Calculations on MnIr5 (P2/m) with r2SCAN meta-GGA yield a bulk elastic modulus of 313 GPa.

Calculations on NaCl-type KI with r2SCAN+rVV10 yield a bulk elastic modulus of 14 GPa. Experiment gives KI (Fm-3m) a bulk modulus of 11.76 GPa (adiabatic).

Calculations on Zn4Rh (I4/m) with r2SCAN meta-GGA yield a bulk elastic modulus of 133 GPa.

Calculations on lizardite-1T (Mg3Si2O9H4) with r2SCAN meta-GGA yield a bulk elastic modulus of 70 GPa.

With r2SCAN+U, we obtain for Sr2CeMnO6 (P21/c) a bulk elastic modulus of 152 GPa.

Calculations on MoVAlO7 (Pnma) with r2SCAN+U yield a bulk elastic modulus of 88 GPa.

Calculations on MgKBr3 (Pnma) with r2SCAN meta-GGA yield a bulk elastic modulus of 21 GPa.

Calculations on La2NCl (R-3m) with r2SCAN meta-GGA yield a bulk elastic modulus of 75 GPa.

Calculations on KSbTeO6 (P-31c) with r2SCAN meta-GGA yield a bulk elastic modulus of 58 GPa.

With r2SCAN meta-GGA, we obtain for Ni3Ca2Li3N3 (P2/m) a bulk elastic modulus of 77 GPa.

With r2SCAN+rVV10, we obtain for Heusler ScPd2In (Fm-3m) a bulk elastic modulus of 138 GPa.

With r2SCAN+rVV10, we obtain for Cu2KCl3 (Immm) a bulk elastic modulus of 36 GPa.